First-principles data

[r2SCAN] a-InGaZnO4 (cooling rate 270 K/ps), O atom (bonded to 2 In and 2 Ga; 2.52 Å from the defect) at interstitial H (charge +1; as a hydroxyl; nearest metals Ga at 2.4 Å, In at 2.6 Å, In at 2.8 Å, Zn at 2.9 Å and Ga at 3.1 Å) (remark: such values missed their lab check; a learned potential made the glass): ¹⁷O quadrupole coupling constant (C_Q) = -2.71 MHz, asymmetry parameter η of the electric field gradient tensor = 0.61
[RPBE ΔSCF on r²SCAN+rVV10 geometries] Ru(0001), with a full layer of H in fcc hollows, C atom (bonded to 3 H and C) of intact adsorbed BuNH2, coverage 0.99 per nm² (remark: not checked against measurements; the hole is probably overscreened in this small cell): core-level C 1s binding-energy shift (relative to C bonded to 3 H and C in gaseous BuNH2, after adding the adsorbate-free surface's work function) = -0.55 eV